First-principles data

Task: estimate the r²SCAN on r²SCAN+rVV10 geometries result for a surface Si atom (bonded to 4 Ni and Si, and to O of the adsorbate; level with the adsorbate-free surface's top heavy atom) beside intact adsorbed W(CO)6 on bare NiSi(010), in the setting Pnma, whose b is the shortest axis (coverage 0.89 per nm²) (remark: the thin slab distorts; the surface is metastable, as it has a lower form; a bond of the surface opens).
Answer: Bader charge of Si (ground state) 1.06 e and Bader charge of Si (with the core hole, counting its charge) 0.33 e

Q: What does r²SCAN on r²SCAN+rVV10 geometries give for a Si atom (bonded to 3 Cl and Si, and to O of the surface) of intact adsorbed Si2Cl6 on clean (100)-oriented MgO surface (θ = 0.71 nm⁻²) (remark: a bond of the surface opens)?
A: The Bader charge of Si (ground state) is 2.41 e, the Bader charge of Si (with the core hole, counting its charge) is 1.53 e and the adsorbate's gain of Bader electrons with the core hole (which overstates the charge transfer) is 0.29.

Task: estimate the r²SCAN on r²SCAN+rVV10 geometries result for a Si atom (bonded to O and 3 Ir of the surface) of reacted SiH3 (split into Si (on Ir and O), OH (with O from the slab, with no bond to the surface) and 2 × H (on Ir)) on Ir(111), with a quarter layer of O in fcc hollows (2×2) (coverage 0.98 per nm²) (remark: other products may be lower).
Answer: Bader charge of Si (ground state) 2.24 e, Bader charge of Si (with the core hole, counting its charge) 1.13 e and adsorbate's gain of Bader electrons with the core hole (which overstates the charge transfer) 2.11

Q: What does r²SCAN on r²SCAN+rVV10 geometries give for a surface Si atom (bonded to 3 Si, and to Si of the adsorbate; 0.2 Å below the adsorbate-free surface's top heavy atom) beside the adsorbed product of the step SiMe3(NMe2) → SiMe3* + NMe2* on Si(100)-p(2×2) (clean, buckled dimers) (θ = 0.85 nm⁻²) (remark: the product may have lower forms)?
A: The Bader charge of Si (ground state) is 0.01 e and the Bader charge of Si (with the core hole, counting its charge) is -1.44 e.

Q: What does DFT (r2SCAN) give for the Si_Hf defect in zircon-type hafnium silicate (charge 0, atom: Si with 5 O at 1.77 to 1.89 Å and 1 Si at 2.57 Å, part of the defect)?
A: The Bader charge of Si (ground state) is 3.19 e and the change in the Bader charge of Si (from the perfect crystal) is 0.00 e.

Task: estimate the DFT (r2SCAN) result for Si on Al's site at the antiphase boundary on (110) in RuAl (Pm-3m) (with a shift of 1/2[1-11], after sliding sideways from the ideal structure).
Answer: Bader charge of Si (on the site nearest the fault plane) 0.49 e, distance from Si to its nearest atom (on the site nearest the fault plane) 2.427 Å, distance from Si to its nearest atom (far from the fault) 2.522 Å and relaxation volume (far from the fault) -2.2 Å³

Q: What does DFT (r2SCAN) give for B on C's site next to interstitial O in 4H-SiC (P63mc) (4H polytype, charge +1, on the C site with 4 Si at 1.89 Å, atom: Si with 1 O at 1.76 Å and 3 C at 1.83 to 1.87 Å, 1.8 Å from the defect)?
A: The Bader charge of Si (ground state) is 2.82 e and the change in the Bader charge of Si (from the perfect crystal) is 0.08 e.

Q: What does r²SCAN on r²SCAN+rVV10 geometries give for a Si atom (in C4H11O3Si; bonded to 3 O, and to O of the surface) of the adsorbed product of the step O-Si(OEt)3* + H2O → O-Si(OH)(OEt)2* + EtOH (earlier: Si(OEt)4 binds at O-H and loses OEt as EtOH) on hydroxylated α-cristobalite SiO₂(101) (single silanols, 4.9 OH/nm²) (θ = 0.61 nm⁻²) (remark: the product may have lower forms)?
A: The Bader charge of Si (ground state) is 3.21 e, the Bader charge of Si (with the core hole, counting its charge) is 3.45 e and the adsorbate's gain of Bader electrons with the core hole (which overstates the charge transfer) is 0.22.